First-principles data

substitutional Ga on Si site 1 (1 Ge and 3 Si neighbors) in layer 4 of the a-Ti0.50(Si,Ge)0.50/Si0.5Ge0.5 interface (sample 3) was studied in HSE06+SOC, where its segregation energy from the bulk equals -0.28 eV and its shift of the electron barrier equals 0.616 eV.
the P-for-Si substitution in layer 1 of wide a-Ti0.50Si0.50/Si interface sample 6 (site 5, NN: 1 Ti + 4 Si) was studied in HSE06+SOC, where its segregation energy from the bulk equals -0.57 eV and its shift of the electron barrier equals -0.064 eV.
O/Th(111) was studied in the mean of r2SCAN and BEEF-vdW, where its O adsorption energy at 1/4 ML equals -5.42 eV, its O adsorption energy from 1/4 to 1/2 ML equals -5.37 eV, its O adsorption energy from 1/2 to 1 ML equals -5.38 eV, its change in work function at 1/4 ML equals 0.00 eV, its upright O vibration at 1/4 ML equals 350 cm⁻¹ and its energy of swapping the top two layers under oxygen equals 0.00 eV/atom.
Within r2SCAN (our DFT code, on a learned potential's structure, coarse mesh), a (21-30) grain boundary in Ru, second form, with C in hole 1 is found to have a segregation energy per defect of -1.28 eV.
Within HSE06+SOC, substitutional P on Si site 1 (2 Ge and 2 Si neighbors) in layer 1 of the a-Ti0.33(Si,Ge)0.67/Si0.5Ge0.5 interface (sample 2) is found to have a segregation energy from the bulk of -1.07 eV and a shift of the electron barrier of -0.253 eV.
B migration in the +1 charge state along the Si²⁺–Si³⁺–O path at the Si(110)/SiO2 interface (model E, entry 42, Si–Si distance 2.34 Å, Si–O–Si angle 141°) was studied in r2SCAN (VASP, relaxed, arrangements: 3, mesh: 3), where its energy change in the hop equals -0.260 eV.
Within r²SCAN, substitutional B on Si site 2 (1 Zr and 3 Si neighbors) in layer 1 of the a-Zr0.50Si0.50/Si interface (sample 3) is found to have a volume added by the dopant of -14.9 Å³, an energy left once the dopant is taken out of -3e-05 eV and a volume change left once the dopant is taken out, in size of 0.059 Å³.
a Σ9(114) grain boundary in Co (structure 2) with C at interstitial sites 1 and 3 was studied in r2SCAN (our DFT code, mesh ang: 32), where its segregation energy per defect equals -0.8 eV and its boundary energy equals 0.21 J/m².
O hopping along O-V(for Si⁴⁺)-CH2(for O) in amorphous SiO2, model B (around 110: Si-O-Si 144° and 135°) was studied in PET-MAD (a learned potential), where its migration barrier equals 0 eV.
Within HSE06, Ca diffusing via the O-Si⁴⁺-O path in amorphous SiO2 at a strain of +2.0% (model A, site 98, Si-O-Si bond angles of 142° and 140°) is found to have a formation energy relative to the atom in crystalline Si of -0.06 eV.
O2 on a monolayer of Rh on Ru(0001), with oxygen at 1/4 ML was studied in HSE06 (VASP, layers: 4), where its O2 dissociation barrier equals 0.00 eV, its O2 dissociative adsorption energy equals -1.81 eV and its work function before O2 arrives equals 5.76 eV.
Within HSE06 (VASP, on a learned potential's structure), Ge migration along the O-Si⁴⁺-O path at the Si(110)/SiO2 interface (model D, around site 28, Si-O-Si angles 158° and 135°) is found to have an energy change in the hop of -0.850 eV.
oxygen on the (110) face of molybdenum subjected to +2% strain was studied in the mean of r2SCAN and BEEF-vdW, where its O adsorption energy at 1/4 ML equals -4.30 eV, its O adsorption energy from 1/4 to 1/2 ML equals -4.02 eV, its O adsorption energy from 1/2 to 1 ML equals -3.50 eV, its change in work function at 1/4 ML equals 0.02 eV, its upright O vibration at 1/4 ML equals 468 cm⁻¹ and its energy of swapping the top two layers under oxygen equals 0.00 eV/atom.
Within CCSD(T) at the basis limit, the HCOF + (HO)3Si–OH exchange reaction is found to have a barrier of 1.214 eV.
Ga for Si in plane 2 (site 2, with 2 Ge and 2 Si as neighbours) at a contact of amorphous Ni0.50(Si,Ge)0.50 on Si0.5Ge0.5, sample 1 was studied in a tunnelling model on HSE06+SOC, where its log10 of the contact resistivity in Ω cm² equals -9.17.
the Ga-doped a-Ti0.50Si0.50/Si contact (sample 2, dopant on Si site 5 in the film, coordination 6 Ti + 3 Si) was studied in r²SCAN, where its volume added by the dopant equals 0.517 Å³, its energy left once the dopant is taken out equals 0.00044 eV and its volume change left once the dopant is taken out, in size equals 0.12 Å³.
Within HSE06+SOC, a-Ti0.50Si0.50/Si (contact sample 21, dopant: S_Si, plane 3, site 2, NN: 4 Si) is found to have a segregation energy from the bulk of -1.72 eV and a shift of the electron barrier of -0.645 eV.
oxygen on the (111) face of iridium subjected to +2% strain was studied in HSE06 (our DFT code, free layers: 2, k points: 16, layers: 6), where its O adsorption energy at 1/4 ML equals -1.78 eV and its change in work function at 1/4 ML equals 0.23 eV.
the insertion of GaH into H3CH2Si-NH2 was studied in CCSD(T) at the basis limit, where its insertion barrier equals 77.62 kJ/mol and its reaction energy equals -72.31 kJ/mol.
Pb hopping along O-Ge(for Si⁴⁺)-O at a Si(111)/SiO2 interface, model A (around 1: Si-O-Si 117° and 117°) was studied in HSE06, where its formation energy relative to the atom in crystalline Si equals 0.7 eV and its energy change in the hop equals 0.580 eV.
Within r2SCAN (VASP, free layers: 4, k points: 24, layers: 7), oxygen on a +2% strained aluminum (111) surface with a layer of rhodium just beneath the top atomic layer is found to have a O adsorption energy at 1/4 ML of -4.60 eV and a change in work function at 1/4 ML of 0.11 eV.
a-Mo0.33Si0.67/Si (contact sample 2, dopant: Sn_Si, plane 3, site 1, NN: 4 Si) was studied in HSE06+SOC, where its segregation energy from the bulk equals 0.17 eV and its shift of the electron barrier equals -0.027 eV.
a Σ17(530) molybdenum grain boundary with oxygen segregated to interstitial site 1 was studied in r²SCAN, where its segregation energy per defect equals -2.34 eV, its boundary energy equals 0.78 J/m², its excess volume equals 0.435 Å and its specific resistance equals 1.013 fΩ m².
Within HSE06+SOC, a-Ti0.50Si0.50/Si (contact sample 26, dopant: C_Si, plane 3, site 2, NN: 4 Si) is found to have a segregation energy from the bulk of -0.46 eV and a shift of the electron barrier of 0.307 eV.
oxygen on the (0001) face of titanium after a 100-langmuir dose of O2 at 350 K was studied in kinetic Monte Carlo on PET-MAD (a learned potential), where its oxygen coverage equals 0.69 ML.
Within r2SCAN (CP2K, on a learned potential's structure), a Σ11(113) grain boundary in Ir with Si in hole 1 and B in hole 2 and B in hole 3, in a 2-fold cell is found to have a specific resistance of 1.067 fΩ m².
Within r2SCAN (VASP, on a learned potential's structure, cutoff ev: 450, mesh ang: 45, semicore: True), a (10-14) GB in Ru (model 2) is found to have a boundary energy of 1.911 J/m².
the Ir Σ3(111) CSL boundary with C solute in interstitial void no. 1 (2-fold simulation cell) was studied in r2SCAN (our DFT code, on a learned potential's structure, mesh ang: 28, transmission mesh ang: 130), where its specific resistance equals 0.523 fΩ m².
interstitial Sn in the amorphous film of an a-Ti0.50Si0.50/Si contact (site 1, 1 Ti and 8 Si neighbors, sample 1) was studied in a tunnelling model on HSE06+SOC, where its log10 of the contact resistivity in Ω cm² equals -9.25.
Within r2SCAN (CP2K, on a learned potential's structure, mesh ang: 28, transmission mesh ang: 130), a Σ3(111) GB in Mo with C segregated to the small-volume substitutional site is found to have a specific resistance of 1.185 fΩ m².
Within r²SCAN, a Σ5(310) grain boundary in Mo with S in hole 1 and S for its tight atom is found to have a segregation energy per defect of -2.14 eV, an excess volume of 1.78 Å and a specific resistance of 1.597 fΩ m².
Within HSE06+SOC, a-Ti0.50Si0.50/Si (contact sample 23, dopant: B_Si, plane 2, site 1, NN: 4 Si) is found to have a segregation energy from the bulk of -0.88 eV and a shift of the electron barrier of 0.230 eV.